- Al at the Σ7 (0001) twist GB in hcp Ru, 1 solute atom per 1.33 nm²: GGA-PBEsol (remark: the same calculation in r2SCAN missed its lab check) min E_seg vs. substitutional solute in bulk Ru (E_seg < 0: segregation favored) -0.58 eV